PBEsol run on BaBi2B2O7 [R32] (remark: without LO-TO splitting) finished: highest phonon wavenumber at q = 0 (without LO–TO splitting) = 901 cm-1
r2SCAN+SOC run on Sr2PtZn3 [R-3m] finished: near-Fermi-level density of states (DOS, window half-width ≈ 0.2 eV) = 0.566 states/eV per atom
BEEF-vdW run on HgCdS2 [Cm] finished: calculated minimum direct band gap = 0.275 eV
PBEsol+DMFT run on CaMo2O4 [I41/amd], +1.2% uniaxial strain along [100] finished: maximum long-time d-shell magnetic moment in the paramagnetic phase = 1.692 Bohr magnetons, maximum instantaneous local moment of a d shell = 2.199 Bohr magnetons
r2SCAN+rVV10+SOC run on Ti6HfSiC4 [P-6m2] finished: formation enthalpy = -0.87 eV/atom
LDA run on YNiBi [P63/mmc] (remark: doubtful: the k-mesh, or the interpolation on it, may be too coarse) finished: near-Fermi-level density of states (DOS, window half-width ≈ 0.2 eV) = 0.417 states/eV per atom
PET-MAD-S 1.6 (machine-learned potential) run on Ba2Al4Si3Sn [P-4m2] (remark: without LO-TO splitting) finished: highest phonon wavenumber at q = 0 (without LO–TO splitting) = 314 cm-1
PBEsol run on CsAg2Br3 [Immm] finished: lowest optical-branch frequency at the BZ center (negative for an imaginary mode) = 20.62 cm-1, ε_∞ (isotropic average) = 4.376, long-wavelength refractive index n_∞ averaged over polarisation directions = 2.092
rev-vdW-DF2 run on Na2CaHfTe4 [P2/m], -2.4% biaxial strain in the (001) plane finished: mean atomic volume = 29.2 Å3/atom
r2SCAN run on fluorite-type purple plague, +2.4% biaxial strain parallel to (001) finished: near-Fermi-level density of states (DOS, window half-width ≈ 0.2 eV) = 0.295 states/eV per atom, mean magnitude of the group velocity on the Fermi surface = 10.90 10⁵ m/s, ΔE vs. the undeformed cell = 8.556 meV per atom, average in-plane normal stress (+ tensile, − compressive) = 3.250 GPa
PBEsol run on HgZnTe2 [P-4m2], +3% biaxial strain parallel to (001) finished: lowest optical-branch frequency at the BZ center (negative for an imaginary mode) = 33.38 cm-1, isotropic average of the lattice thermal conductivity tensor at 300 K = 2.455 W/mK, κ_L (⊥ c, 300 K) = 2.780 W/mK, c-axis lattice thermal conductivity at 300 K = 1.806 W/mK, average κ_L at 300 K (isotopically pure) = 2.476 W/mK
SOGGA run on MoTaNbC3 [P4mm] finished: mean atomic volume = 10.6 Å3/atom
r2SCAN+D3(BJ)-ATM run on LuGaNb2O8 [Cm] (remark: doubtful: it includes the strain energy of another functional's geometry) finished: mixing enthalpy with respect to C2/m GaNbO4 and C2/m LuNbO4 = 42.01 meV per atom
CHGNet 0.3.0+D3(BJ) (machine-learned potential) run on In3Ga3Sb2P4 [Cm], +1.6% biaxial strain parallel to (001) finished: lowest optical-branch frequency at the BZ center (negative for an imaginary mode) = 15.52 cm-1
HSE06 run on W4Nb3 [I4/mmm] (remark: without LO-TO splitting) finished: highest phonon wavenumber at q = 0 (without LO–TO splitting) = 269 cm-1
PET-OMat-S (machine-learned potential) run on W2MoGeC4 [P3m1], +1% biaxial strain parallel to (11-20) (remark: without LO-TO splitting) finished: highest phonon wavenumber at q = 0 (without LO–TO splitting) = 660 cm-1
r2SCAN run on HgCd4SeTe4 [R3m] (remark: without LO-TO splitting) finished: highest phonon wavenumber at q = 0 (without LO–TO splitting) = 181 cm-1
PBEsol run on TaPdGe [P-6m2] (remark: doubtful) finished: mean magnitude of the group velocity on the Fermi surface = 3.257 10⁵ m/s
PET-OMat-S (machine-learned potential) run on TiSiCSn [R3m] finished: mean atomic volume = 17.9 Å3/atom
r2SCAN run on Ca6MgCd3In2 [I4mm] finished: near-Fermi-level density of states (DOS, window half-width ≈ 0.4 eV) = 0.545 states/eV per atom
WC run on NaBaScWO6 [F-43m] (remark: doubtful: it includes the strain energy of another functional's geometry) finished: formation enthalpy = -2.87 eV/atom
PET-OMat-S (machine-learned potential) run on ZrTiV4 [F-43m] finished: mean atomic volume = 15.8 Å3/atom
PBEsol run on CsH2PO3S [Cm] finished: formation enthalpy = -1.61 eV/atom
r2SCAN+D3(BJ) run on Cu2Ga2S3Se [R3m] finished: mean atomic volume = 19.6 Å3/atom